Crystal; Space group; Case; Functional; Remark; Result
intermetallic Pt4In; I4/m; (100) face, 12.5 Å slab; HISS; -; electron work function 5.1 eV
Ta4V5WC5 (tantalum vanadium tungsten carbide); P3m1; point defect B_C (site 1 of 5), 5% B substitution; DFT (PBEsol); -; DOS within ~0.4 eV of EF 0.481 states/eV per atom
TlPS3; Immm; (110) surface, 15.4 Å film; optB88-vdW; -; E_vac − E_CBM 4.0 eV
intermetallic Sc2RuZn2; I4/mmm; (101) face, 12.6 Å slab; r2SCAN meta-GGA; -; electron work function 3.1 eV
intermetallic Ca5RhPd4; P4/mmm; (110) face, 9.9 Å slab; r²SCAN+rVV10; -; DOS within ~0.2 eV of EF 0.369 states/eV per atom
MgCd3Zn2O6 (magnesium cadmium zinc oxide); R3; point defect Ag_Cd, 1 out of 12; DFT-LDA; -; "net magnetic moment of the simulation cell (spin only) 1 μ_B; highest spin magnetic moment among all atomic sites 0.316 μ_B"
B1 InAs; -; point defect Bi_In, 1 out of 16; r2SCAN meta-GGA; -; DOS within ~0.4 eV of EF 0.502 states/eV per atom
Pd2Ni; Immm; -; HISS; -; "DOS within ~0.2 eV of EF 0.378 states/eV per atom; electron spin polarization in an energy window around EF -50.59 %; highest spin magnetic moment among all atomic sites 1.481 μ_B"
IrNiSe4 (iridium nickel selenide); C2/m; atomically thin sheet, number of layers: 1; r²SCAN+rVV10; -; cleaving energy 0.6 J/m^2
Zr2WTiTe8 (zirconium tungsten titanium telluride); P-1; point defect Ta_Zr, 1 out of 6; HSE06 hybrid DFT; doubtful: it includes the strain energy of another functional's geometry; energy of substitution 1.3 eV
intermetallic Rb3Bi; -; (110)-oriented slab, t ≈ 10 Å, outermost Rb atoms replaced with Na; vdW-DF3-opt1; doubtful; electron work function 3.2 eV
intermetallic NiCu4; I4/m; (110) face, 4.0 Å slab; DFT (PBEsol); -; surface energy 2.1 J/m^2